{"formula": "BeCu2I4", "sg": "I-42m", "case": "neutral I interstitial, 35-atom cell", "xc": "DFT (r2SCAN)", "calculated largest energy gap near the Fermi level [eV]": 2.184, "calculated HOMO-LUMO gap [eV]": 0.208}
{"formula": "Cs5AuP2", "sg": "R-3m", "xc": "PET-OMAD-S (machine-learned potential)", "mean atomic volume [Å³ per atom]": 35.8}
{"formula": "PtSe₄Sn", "sg": "P3̄m1", "case": "neutral Sn_Se (site 1 of 4), 48-atom cell", "xc": "r2SCAN+D3(BJ)", "mean outward NN displacement Δr around the defect [Å]": 0.004, "max. displacement of host atoms [Å]": 0.214}
{"formula": "Mg2Al2Se3Te2", "sg": "P-3m1", "xc": "rVV10", "remark": "without LO-TO splitting", "top zone-centre optical mode [1/cm]": 438}
{"formula": "Pd₇Ti₃", "sg": "C2/m", "xc": "MEAM (force field)", "remark": "without LO-TO splitting", "top zone-centre optical mode [1/cm]": 262}
{"formula": "GdCuCd", "sg": "P-62m", "case": "(10-10) surface, 12.8 Å film", "xc": "DFT (r2SCAN)", "N(E) within ~0.2 eV of EF [states/eV per atom]": 0.774, "spin polarization near the Fermi level [%]": 30.14, "largest single-site spin moment (m_max) [μB]": 7.456}
{"formula": "Ti2GaC MAX phase", "sg": "P63/mmc", "case": "Ta substituting for Ti, 1 in 16", "xc": "MS-PBEl", "remark": "doubtful: it includes the strain energy of another functional's geometry", "energy of substitution [eV]": 0.22}
{"formula": "In₃N₂P", "sg": "Imm2", "case": "(100) surface plane, 3.7 Å film", "xc": "DFT (r2SCAN)", "E_vac − E_VBM [eV]": 5.52}
{"formula": "Chevrel phase CaMo₆Se₈", "case": "I_Se (next to 1 Ca and 3 Mo), 1 in 16", "xc": "BLYP", "remark": "doubtful: it includes the strain energy of another functional's geometry", "energy of substitution [eV]": 0.94}
{"formula": "Ta4RhCo", "sg": "P4/mcc", "case": "Cu substituting for Co, 1 in 4", "xc": "hybrid DFT (HSE06)", "energy of substitution [eV]": 0.73}
{"formula": "SrNbO3", "sg": "R-3c", "case": "(11-20) surface, 11.4 Å film", "xc": "BEEF-vdW", "work function φ [eV]": 3.07}
{"formula": "Cu₅Sc₆Zn", "sg": "Cmmm", "case": "(010) surface plane, 13.7 Å film", "xc": "PET-MAD-S 1.6 (machine-learned potential)", "E_surf [J/m^2]": 1.43}